Simulation summary

* CrB-type strontium monosilicide (space group Cmcm), DFT-r2SCAN optimised structure, c_0 < a_0 < b_0: HSE06 + Boltzmann transport with a constant mean free path (remark: not checked against measurements) relative resistivity change in a transverse magnetic field (orbital effect, averaged over three axes, B times mean free path of 100 T nm) 1.2 %, relative resistivity change in a transverse magnetic field (orbital effect, averaged over three axes, B times mean free path of 1000 T nm) 63 %, orbital Δρ/ρ (B ∥ I, three-axis average, Bℓ = 100 T nm) 0.35 %, orbital Δρ/ρ (B ∥ I, three-axis average, Bℓ = 1000 T nm) 8.8 %
* orthorhombic tantalum monoboride (space group Cmcm), DFT-r2SCAN optimised structure, c_0 < a_0 < b_0: LAK + Boltzmann transport with a constant mean free path (remark: not checked against measurements) relative resistivity change in a transverse magnetic field (orbital effect, averaged over three axes, B times mean free path of 100 T nm) 1.4 %, relative resistivity change in a transverse magnetic field (orbital effect, averaged over three axes, B times mean free path of 1000 T nm) 50 %, orbital Δρ/ρ (B ∥ I, three-axis average, Bℓ = 100 T nm) 0.91 %, orbital Δρ/ρ (B ∥ I, three-axis average, Bℓ = 1000 T nm) 27 %
* tetragonal Nb4CoSi (space group P4/mcc), r2SCAN-relaxed structure: r2SCAN + Boltzmann transport with a constant mean free path (remark: not checked against measurements) relative resistivity change in a transverse magnetic field (orbital effect, averaged over three axes, B times mean free path of 100 T nm) 3.0 %, relative resistivity change in a transverse magnetic field (orbital effect, averaged over three axes, B times mean free path of 1000 T nm) 72 %, orbital Δρ/ρ (B ∥ I, three-axis average, Bℓ = 100 T nm) 1.4 %, orbital Δρ/ρ (B ∥ I, three-axis average, Bℓ = 1000 T nm) 25 %
* tetragonal Li2AuSn2 (space group I4_1/amd), r2SCAN-relaxed structure: r2SCAN with spin–orbit coupling + Boltzmann transport with a constant mean free path (remark: not checked against measurements) relative resistivity change in a transverse magnetic field (orbital effect, averaged over three axes, B times mean free path of 100 T nm) 2.0 %, relative resistivity change in a transverse magnetic field (orbital effect, averaged over three axes, B times mean free path of 1000 T nm) 44 %, orbital Δρ/ρ (B ∥ I, three-axis average, Bℓ = 100 T nm) 0.61 %, orbital Δρ/ρ (B ∥ I, three-axis average, Bℓ = 1000 T nm) 13 %